Calculated properties

compound & space group & case & theory & remark & result \\
\hline
InBAsSb & #123 & - & optB88-vdW & - & density of states within about 0.2 eV of the Fermi level 0.530 states/eV per atom; mean Fermi velocity 9.063 10⁵ m/s \\
Sr$_4$AuZn$_3$ & #25 & -3% biaxial strain parallel to (001), zero out-of-plane strain & r2SCAN meta-GGA & - & density of states within about 0.2 eV of the Fermi level 0.720 states/eV per atom; mean in-plane stress, positive in tension -2.415 GPa \\
C2Cl4N3P & Cmcm & -0.75% biaxial strain in the (010) plane & PET-OMat-S+D3(BJ) (machine-learned potential) & - & energy relative to the unstrained cell 0.132 meV/atom; mean in-plane stress, positive in tension -0.147 GPa \\
TiCr$_2$AlC$_2$ & #194 & pressure: 5 GPa & r2SCAN meta-GGA & doubtful & volume 11 Å³ per atom \\